Computed values

| Formula | Space group | Case | Functional | Result |
|---|---|---|---|---|
| zirconium molybdenum nitride (ZrMoN2) | #187 | (11-20) face, d_slab = 5.9 Å | PBE | electronic DOS in a window of about ±0.2 eV centered on the Fermi energy 0.693 states/eV per atom |
| ordered In0.4Ga0.6N | #5 | neutral vacant N site (site 1 of 3), 30-atom cell, μ_i = μ_i(pure element) | PBEsol | E_f 2.9 eV |